Computed values

formula & space group & functional & result \\
\hline
Sc3IrO & Pm-3m & r²SCAN & plasma frequency 4.62 eV; rms Fermi velocity 3.61 ×10⁵ m/s; resistivity times mean free path 8.75 ×10⁻¹⁶ Ω m² \\
BiIn4Mg3 & C2/m, #12 & r²SCAN & plasma frequency 7.05 eV; rms Fermi velocity 10.4 ×10⁵ m/s; resistivity times mean free path 11.2 ×10⁻¹⁶ Ω m²; lowest plasma frequency 5.55 eV; highest plasma frequency 7.75 eV; resistivity times mean free path along best axis 9.63 ×10⁻¹⁶ Ω m² \\
Pd2ZnAl4 & P4/mmm & r²SCAN & plasma frequency 6.74 eV; rms Fermi velocity 10.7 ×10⁵ m/s; resistivity times mean free path 12.4 ×10⁻¹⁶ Ω m²; lowest plasma frequency 6.30 eV; highest plasma frequency 6.95 eV; resistivity times mean free path along best axis 11.6 ×10⁻¹⁶ Ω m² \\
Pd6SnBi & P4/mmm & r²SCAN & plasma frequency 3.51 eV; rms Fermi velocity 4.51 ×10⁵ m/s; resistivity times mean free path 19.3 ×10⁻¹⁶ Ω m²; lowest plasma frequency 3.35 eV; highest plasma frequency 3.58 eV; resistivity times mean free path along best axis 18.1 ×10⁻¹⁶ Ω m² \\
Cs3Ag2Br7 & I4/mmm & r²SCAN+rVV10 & plasma frequency 2.30 eV; rms Fermi velocity 6.01 ×10⁵ m/s; resistivity times mean free path 56.2 ×10⁻¹⁶ Ω m²; lowest plasma frequency 0.24 eV; highest plasma frequency 2.82 eV; resistivity times mean free path along best axis 37.6 ×10⁻¹⁶ Ω m² \\
Zn2Hf & P-62m, #189 & r²SCAN & plasma frequency 1.85 eV; rms Fermi velocity 3.61 ×10⁵ m/s; resistivity times mean free path 54.7 ×10⁻¹⁶ Ω m²; lowest plasma frequency 1.41 eV; highest plasma frequency 2.51 eV; resistivity times mean free path along best axis 32.0 ×10⁻¹⁶ Ω m² \\
Ti5PtZn2 & I4/mmm & r²SCAN & plasma frequency 3.34 eV; rms Fermi velocity 2.80 ×10⁵ m/s; resistivity times mean free path 13.7 ×10⁻¹⁶ Ω m²; lowest plasma frequency 1.29 eV; highest plasma frequency 3.99 eV; resistivity times mean free path along best axis 9.76 ×10⁻¹⁶ Ω m² \\
Y2LaSrS4 & P2/m, #10 & r²SCAN & plasma frequency 4.52 eV; rms Fermi velocity 6.81 ×10⁵ m/s; resistivity times mean free path 17.3 ×10⁻¹⁶ Ω m²; lowest plasma frequency 4.36 eV; highest plasma frequency 4.70 eV; resistivity times mean free path along best axis 16.4 ×10⁻¹⁶ Ω m² \\
Y4Sc3 & C2/m & r²SCAN & plasma frequency 1.94 eV; rms Fermi velocity 1.88 ×10⁵ m/s; resistivity times mean free path 26.8 ×10⁻¹⁶ Ω m²; lowest plasma frequency 1.20 eV; highest plasma frequency 2.66 eV; resistivity times mean free path along best axis 14.6 ×10⁻¹⁶ Ω m² \\
SrAgIn2 & R3m & r²SCAN & plasma frequency 4.77 eV; rms Fermi velocity 8.47 ×10⁵ m/s; resistivity times mean free path 19.2 ×10⁻¹⁶ Ω m²; lowest plasma frequency 3.89 eV; highest plasma frequency 5.16 eV; resistivity times mean free path along best axis 17.5 ×10⁻¹⁶ Ω m² \\
Cr3MnTe8 & R-3m, #166 & r²SCAN+rVV10 & plasma frequency 3.26 eV; rms Fermi velocity 5.51 ×10⁵ m/s; resistivity times mean free path 27.7 ×10⁻¹⁶ Ω m²; lowest plasma frequency 2.43 eV; highest plasma frequency 3.60 eV; resistivity times mean free path along best axis 22.5 ×10⁻¹⁶ Ω m² \\
Sc2Ir4GaSi3 & P-4m2 & r²SCAN & plasma frequency 3.85 eV; rms Fermi velocity 3.97 ×10⁵ m/s; resistivity times mean free path 14.5 ×10⁻¹⁶ Ω m²; lowest plasma frequency 3.05 eV; highest plasma frequency 4.19 eV; resistivity times mean free path along best axis 12.9 ×10⁻¹⁶ Ω m² \\
MoW4V3 & P4/mmm, #123 & r²SCAN & plasma frequency 6.91 eV; rms Fermi velocity 7.18 ×10⁵ m/s; resistivity times mean free path 8.24 ×10⁻¹⁶ Ω m²; lowest plasma frequency 6.41 eV; highest plasma frequency 7.14 eV; resistivity times mean free path along best axis 7.71 ×10⁻¹⁶ Ω m² \\
RhRu2Ni2 & C2/m, #12 & r²SCAN & plasma frequency 4.74 eV; rms Fermi velocity 3.18 ×10⁵ m/s; resistivity times mean free path 7.68 ×10⁻¹⁶ Ω m²; lowest plasma frequency 3.90 eV; highest plasma frequency 5.23 eV; resistivity times mean free path along best axis 6.59 ×10⁻¹⁶ Ω m² \\
SnPd4 & Fdd2, #43 & r²SCAN & plasma frequency 4.63 eV; rms Fermi velocity 5.40 ×10⁵ m/s; resistivity times mean free path 12.8 ×10⁻¹⁶ Ω m²; lowest plasma frequency 4.49 eV; highest plasma frequency 4.80 eV; resistivity times mean free path along best axis 12.3 ×10⁻¹⁶ Ω m² \\
InRh2Si2 & I4/mmm, #139 & r²SCAN & plasma frequency 5.17 eV; rms Fermi velocity 8.00 ×10⁵ m/s; resistivity times mean free path 15.7 ×10⁻¹⁶ Ω m²; lowest plasma frequency 3.94 eV; highest plasma frequency 5.68 eV; resistivity times mean free path along best axis 13.6 ×10⁻¹⁶ Ω m² \\